With TASK, we obtain for rhombohedral barium carbodiimide an excess of the minimum direct energy gap over E_g (DFT, TASK functional) of 0.01 eV.

With TASK, we obtain for CdZn4Si2O8(O2) [C222_1] an excess of the minimum direct energy gap over E_g (DFT, TASK functional) of 0.03 eV.

With TASK, we obtain for Zn5Si2O8(O2) [C222_1] an excess of the minimum direct energy gap over E_g (DFT, TASK functional) of 0.03 eV.

Calculations on Zn2SiO5 [Imm2] with TASK yield an excess of the minimum direct energy gap over E_g (DFT, TASK functional) of 0.04 eV.